Computed values

Compound; Space group; System; Theory; Remark; Energy of formation [eV per atom]
Zr2ZnN; R-3m; -; PET-OMat-S (machine-learned potential); -; -1.0
orthorhombic Al₂GeO₅; Pnnm; -; LAK; doubtful: it includes the strain energy of another functional's geometry; -2.8
tetragonal ScTiHf₂Pd₁₂; I4/mmm; -; vdW-DF2; doubtful: it includes the strain energy of another functional's geometry; -0.7
orthorhombic perovskite CaRuO₃; -; -; MS-PBEl; doubtful: it includes the strain energy of another functional's geometry; -1.7
monoclinic BaIrO₃; C2/c; -; r2SCAN; -; -1.8
cubic TaV₃Mo₂Os₂; Pn3̄m; -; PBEsol; -; -0.3
triclinic AuN₂Se; P1̄; -; rev-vdW-DF2; -; 0.0
Ba4SbBiO; I4mm; -; MACE-MPA-0 (machine-learned potential); -; -1.5
orthorhombic CdMg₃S₃Se; Amm2; -; PBEsol; -; -1.2
monoclinic NbVP₈; C2; -; mBEEF; doubtful: it includes the strain energy of another functional's geometry; -0.3
monoclinic InGa₃AlSb₅; Cm; -; HSE06; -; -0.2
tetragonal TaP; I4₁md; -; PBEsol; -; -1.0
tetragonal In₅Sn₃; P4/mmm; -; MS1; doubtful: it includes the strain energy of another functional's geometry; 0.0
tetragonal Ni₂AuCu; P4mm; -; MACE-MPA-0 (machine-learned potential); -; 0.1
orthorhombic SnPb₂Mg₂Se₂Te₃; Imm2; -; PBEsol; -; -0.6
monoclinic CoAsO₄; C2/m; 2D sheet, 1 layer; LDA; doubtful: it includes the strain energy of another functional's geometry; -1.3